Sc3SbTe3 [I4_132, cubic] (temperature: 1200) was studied in PET-MAD, by classical dynamics, where its mean αL (300–1200 K) from uMLIP molecular dynamics equals 16.4 ppm/K.
Within PET-MAD, by classical dynamics, half-Heusler MgLiSb (temperature: 1200) is found to have a mean αL (300–1200 K) from uMLIP molecular dynamics of 23.2 ppm/K.
Within PET-MAD, by classical dynamics, Zr5Ge4 [P1, triclinic] (temperature: 1200) is found to have a mean αL (300–1200 K) from uMLIP molecular dynamics of 8.8 ppm/K.
ordered PdIn0.5Al0.5 [P4/mmm, tetragonal] (temperature: 1200) was studied in PET-MAD, by classical dynamics, where its mean αL (300–1200 K) from uMLIP molecular dynamics equals 19.5 ppm/K.
6H-gallium arsenide (temperature: 1200) was studied in PET-MAD, by classical dynamics, where its mean αL (300–1200 K) from uMLIP molecular dynamics equals 8.7 ppm/K.